{"formula": "monoclinic ZrO₂(1̄11) hydroxylated to 4.5 bridged OH groups/nm²", "case": "surface Zr atom (bonded to 8 O; 1.9 Å below the adsorbate-free surface's top heavy atom) beside intact adsorbed BF3, at a coverage of 0.75/nm²", "xc": "PBEsol ΔSCF on r2SCAN+rVV10 geometries", "remark": "its lab check passed, but had no case like this; its calibration, in a metal, may not carry over; a bond of the surface opens; less sure for a transition metal in a compound", "Zr 3d5/2 BE (vs. E_vac of the adsorbate-free surface, one-point calibration to experiment) [eV]": 186.03}
{"formula": "hydroxylated wurtzite ZnO(101̄0) with 3.0 on-top OH, 3.0 μ-OH and 3.0 H₂O per square nanometre", "case": "Zr atom (in C6H18N3Zr; bonded to 3 N, and to 2 O of the surface) of the adsorbed product of the step O-H* + Zr(NMe2)4 → O-Zr(NMe2)3* + HNMe2, at a coverage of 0.75/nm²", "xc": "r2SCAN ΔSCF on r2SCAN+rVV10 geometries", "remark": "its lab check passed, but had no case like this; its calibration, in a metal, may not carry over; the product may have lower forms; less sure for a transition metal in a compound", "Zr 3d5/2 BE (vs. E_vac of the adsorbate-free surface, one-point calibration to experiment) [eV]": 185.07}
{"formula": "bare Co(0001)", "case": "Zr atom (bonded to 4 Cl, and to 3 Co of the surface) of intact adsorbed ZrCl4, coverage 1.19 per nm²", "xc": "PBEsol ΔSCF on r2SCAN+rVV10 geometries", "remark": "its lab check passed, but had no case like this; its calibration, in a metal, may not carry over; about the mean of a spin-split line; less sure for a transition metal in a compound", "Zr 3d5/2 binding energy (referenced to the Fermi level, calibrated to one measured line) [eV]": 180.07}
{"formula": "pristine C54 TiSi₂(001)", "case": "Zr atom (in C9H17N2Zr; bonded to 2 N and 5 C, and to 2 Si and Ti of the surface) of reacted ZrCp(NMe2)3 (split into C9H17N2Zr (on Si and Ti) and C2H6N (on Ti)), at a coverage of 0.64/nm²", "xc": "RPBE ΔSCF on r2SCAN+rVV10 geometries", "remark": "its lab check passed, but had no case like this; the thin slab distorts; the surface is metastable, as it has a lower form; its calibration, in a metal, may not carry over; other products may be lower; less sure for a transition metal in a compound", "Zr 3d5/2 binding energy (referenced to the Fermi level, calibrated to one measured line) [eV]": 179.98}
{"formula": "Si(100)-2×1 surface saturated with H–Si–Si–NH₂ dimers, all oriented the same way within a row", "case": "Zr atom (bonded to 4 N, and to N of the surface) of intact adsorbed Zr(NMe2)4, at a coverage of 0.85/nm²", "xc": "r2SCAN ΔSCF on r2SCAN+rVV10 geometries", "remark": "its lab check passed, but had no case like this; its calibration, in a metal, may not carry over; less sure for a transition metal in a compound", "Zr 3d5/2 BE (vs. E_vac of the adsorbate-free surface, one-point calibration to experiment) [eV]": 184.24}
{"formula": "amorphous HfO₂ with 6.7 OH groups/nm²", "case": "Zr atom (in C6H18N3Zr; bonded to 3 N, and to 3 O of the surface) of the adsorbed product of the step O-H* + Zr(NMe2)4 → O-Zr(NMe2)3* + HNMe2, at a coverage of 0.84/nm²", "xc": "HSE06 ΔSCF on r2SCAN+rVV10 geometries", "remark": "its lab check passed, but had no case like this; one small patch, and a learned potential made the glass; its calibration, in a metal, may not carry over; the product may have lower forms; less sure for a transition metal in a compound", "Zr 3d5/2 BE (vs. E_vac of the adsorbate-free surface, one-point calibration to experiment) [eV]": 184.93}
{"formula": "amorphous Si2N2O with 1.7 NH2, 3.4 OH and 3.4 NH per nm²", "case": "Zr atom (bonded to 4 Cl, and to 2 N of the surface) of intact adsorbed ZrCl4, coverage 0.85 per nm²", "xc": "PBEsol ΔSCF on r2SCAN+rVV10 geometries", "remark": "its lab check passed, but had no case like this; one small patch, and a learned potential made the glass; the surface is metastable, as it has a lower form; its calibration, in a metal, may not carry over; less sure for a transition metal in a compound", "Zr 3d5/2 BE (vs. E_vac of the adsorbate-free surface, one-point calibration to experiment) [eV]": 186.96}
{"formula": "hydroxylated hexagonal La2O3(0001), with 10.0 OH per nm²", "case": "Zr atom (in C6H18N3Zr; bonded to 3 N, and to 3 O of the surface) of the adsorbed product of the step O-H* + Zr(NMe2)4 → O-Zr(NMe2)3* + HNMe2, coverage 0.83 per nm²", "xc": "PBEsol ΔSCF on r2SCAN+rVV10 geometries", "remark": "its lab check passed, but had no case like this; one of several forms of this termination; the surface is metastable, as it has a lower form; its calibration, in a metal, may not carry over; the product may have lower forms; a little less sure, as it converged slowly; less sure for a transition metal in a compound", "Zr 3d5/2 BE (vs. E_vac of the adsorbate-free surface, one-point calibration to experiment) [eV]": 183.60}